When the reaction O-H* + MoO2Cl2 → O-MoO2Cl* + HCl at a full inhibitor layer of 3-hexyne (bound by hexyne + H* → C6H11*; 2.5 per nm²), less one molecule per cell, on amorphous HfO2 surface bearing 6.7 OH groups per nm² (in-plane cell area 1.19 nm², pressure of the gas 10 Pa) is calculated with transition-state theory on rev-vdW-DF2//r2SCAN+rVV10 (remark: not checked against measurements; one patch of a glass that a learned potential made; with estimated vibrations), the Arrhenius activation energy for desorption of the gaseous product at 400 °C is 0.44 eV and the log10 of the first-order rate constant for desorption of the gaseous product in s⁻¹ at 400 °C is 12.4.
We ran transition-state theory on optB88-vdW//r2SCAN+rVV10 on the reaction [C8H17O3P]H* + Ru(EtCp)2 → [C8H17O3P]Ru(EtCp)* + EtCpH (Ru(EtCp)2 = bis(ethylcyclopentadienyl)ruthenium) at a full inhibitor layer of octylphosphonic acid (bound by OctPO3H2 + OH* → PC8H18O3* + H2O; 4.1 per nm²), less one molecule per cell, on amorphous SiO2 with 4.1 OH per nm² (1.45 nm² cell, gas at 10 Pa) (remark: not checked against measurements; one patch of a glass that a learned potential made; the reference layer relaxed to a lower form; the separated products may be too high; the slab has a lower form; with estimated vibrations) and found that its Arrhenius activation energy for desorption of the gaseous product at 250 °C is 1.70 eV and its log10 of the first-order rate constant for desorption of the gaseous product in s⁻¹ at 250 °C is 4.1.
When the reaction NH2* + HexSH → C6H13S* + NH3 (HexSH = hexanethiol) on amorphous Si3N4 with 4.3 NH2 and 4.3 NH per nm² (1.16 nm² cell, gas at 10 Pa) is calculated with transition-state theory on HSE06-D3(BJ)//r2SCAN+rVV10 (remark: not checked against measurements; its edge-sharing tetrahedra may be unusually reactive; one patch of a glass that a learned potential made; the slab has a lower form), the Arrhenius activation energy for desorption of the gaseous product at 250 °C is 0.45 eV and the log10 of the first-order rate constant for desorption of the gaseous product in s⁻¹ at 250 °C is 10.5.
When the reaction O-H* + Hf(OiPr)4 → O-Hf(OiPr)3* + iPrOH (Hf(OiPr)4 = tetraisopropoxohafnium) on TiN(111) capped by 1 ML O in the next-layer N positions, with one in three O bearing H (in-plane cell area 1.62 nm², pressure of the gas 10 Pa) is calculated with transition-state theory on optB88-vdW//r2SCAN+rVV10 (remark: not checked against measurements), the Arrhenius activation energy for desorption of the gaseous product at 250 °C is 1.27 eV and the log10 of the first-order rate constant for desorption of the gaseous product in s⁻¹ at 250 °C is 6.8.